compound & symmetry & system & functional & remark & result \\
\hline
Ge4SSe3 & P-1 & substitutional chromium on the germanium site, ordered alloy, host site 2i (neighbors: 1 × S, 2 × Se, ⟨d⟩ = 2.53 Å) & r²SCAN+rVV10 & - & dNN(Cr–S) at q = +1 2.38 Å; displacement of Cr from the lattice site in charge state +1 0.76 Å; dNN(Cr–S) at q = 0 2.41 Å; displacement of Cr from the lattice site in charge state 0 0.67 Å; dNN(Cr–S) at q = -1 2.49 Å; displacement of Cr from the lattice site in charge state -1 0.73 Å \\
Cr replacing one W atom in an isolated Janus WSSe monolayer of 2H type & - & - & HSE06 & such sites, shapes and spins missed their lab check & minimum Cr–S distance for defect charge +1 2.33 Å; Bader charge on Cr (q = +1) 1.15 e; minimum Cr–S distance for defect charge 0 2.35 Å; Bader charge on Cr (q = 0) 1.15 e; minimum Cr–S distance for defect charge -1 2.32 Å; Bader charge on Cr (q = -1) 1.18 e \\